First-principles data

Compound; System; Functional; Remark; Result
vacuum-separated Hf0.5Zr0.5O2 (011) slab containing 8 cation layers and constructed from the monoclinic structure (space group P21/c); Hf and Zr in alternate planes, with 1 × (O added as a peroxide) on each face per 38 Å² cell; r2SCAN on r2SCAN+rVV10 geometries; not checked against measurements; "surface energy per unit area (mean of both faces, relative to the crystal and free O2 at 0 K) 1.72 J/m²; E_form from bulk monoclinic P21/c and free molecular O2 at 0 K 503.5 meV per cation; ΔE per O added as peroxide (from bare film + O2, ΔE < 0 favourable) 0.118 eV; magnitude of the vacuum-level offset between the two faces 0.14 eV"
freestanding (101)-oriented rutile SnO2 (P42/mnm) film 3 cation layers thick; bare; HSE06 on r2SCAN+rVV10 geometries; not checked against measurements; "surface energy per unit area (mean of both faces) 1.64 J/m²; E − E_bulk(rutile, P42/mnm) 926.8 meV per cation; magnitude of the vacuum-level offset between the two faces 0.00 eV"
unsupported (001) nanosheet of 6 cation layers taken from the Pbcn polymorph of TiO2 (isostructural with α-PbO2); indexed on a 4.5 × 5.5 × 4.9 Å cell, 2×1 cell, with 3 H2O taken up on each face per 50 Å² cell; r2SCAN+rVV10; this method missed its lab check; "surface energy per unit area (mean of both faces, relative to the crystal and free H2O at 0 K) 0.14 J/m²; binding energy per adsorbed H2O relative to the pristine film (negative for favorable binding) -1.451 eV"
slab model of the orthorhombic Pbcn ZrO2 (100) surface (free-standing, 6 cation layers); indexed on a 5.0 × 5.6 × 5.2 Å cell, with 1 × (O replaced by 2 F) on each face per 29 Å² cell; PBEsol on r2SCAN+rVV10 geometries; "not checked against measurements; the Pbcn crystal isn't quite a minimum"; "surface energy per unit area (mean of both faces, relative to the crystal and free HF and H2O at 0 K) 0.36 J/m²; ΔE vs. bulk m-phase (P21/c) and free HF and H2O at 0 K 268.9 meV per cation; magnitude of the vacuum-level offset between the two faces 0.01 eV"
unsupported (0001) film of hexagonal (P-3m1) La2O3, 4 cation layers thick; indexed on a 3.9 × 3.9 × 6.1 Å cell, 2×2 cell, with 1 × (3 O replaced by 2 N) on each face per 53 Å² cell; HSE06 on r2SCAN+rVV10 geometries; not checked against measurements; "surface energy per unit area (mean of both faces, relative to the crystal and free NH3 and H2O at 0 K) 2.81 J/m²; energy relative to the bulk hexagonal (P-3m1) phase and free NH3 and H2O at 0 K 1170.5 meV per cation; energy to replace 3 O of the bare film with 2 N, using NH3 and producing H2O (negative if favored) 6.947 eV; magnitude of the vacuum-level offset between the two faces 0.00 eV; Δ(E_vac − E_VBM) relative to the bare film (bulk VBM, mean of the two faces) -0.35 eV"
a free-standing (001) film of 3 cation layers cut from θ (C2/m) Al2O3; indexed on a 11.8 × 2.9 × 5.6 Å cell, bare; r2SCAN+rVV10; "not checked against measurements; it may have no barrier to the lower form; only metastable"; "surface energy per unit area (mean of both faces) 2.27 J/m²; relative energy vs. bulk α (corundum, R-3c) structure 885.6 meV per cation; energy relative to the most stable structure found for this film 82 meV per cation; magnitude of the vacuum-level offset between the two faces 0.64 eV"
Pca2_1 HfO2 (010) slab in vacuum (6 cation layers); polar axis c, with 2 × (O replaced by 2 F) on each face per 26 Å² cell; HSE06 on r2SCAN+rVV10 geometries; "not checked against measurements; it may have no barrier to the lower form; only metastable"; "surface energy per unit area (mean of both faces, relative to the crystal and free HF and H2O at 0 K) -1.03 J/m²; ΔE vs. bulk m-phase (P21/c) and free HF and H2O at 0 K -210.8 meV per cation; magnitude of the vacuum-level offset between the two faces 0.00 eV"